Simulation summary

Ti (No. 194), vacancy-mediated Ru diffusion, substitutional on the Ti site, paired with V_Ti by r2SCAN → Ru magnetic moment at the saddle point 0 Bohr magnetons, defect relaxation volume in the saddle-point configuration -13.4 Å³, shortest Ru-Ti interatomic distance at the saddle point 2.28 Å